First-principles data

| Compound | System | Method | Remark | Forward energy barrier [eV] | Activation energy for the reverse reaction, E_a,r [eV] | Energy change of the reaction (products minus reactants) [eV] |
|---|---|---|---|---|---|---|
| near-interface regular Ga–O bond, a-Al2O3 on a-InGa3Zn2O8 | 0.9 Å into the amorphous InGa3Zn2O8 from interface 2, total charge 0, reaction: Ga-O + H2 → Ga-H + H-O | HISS | one path at one site in one model; not checked against measurements | 1.05 | 0.44 | 0.61 |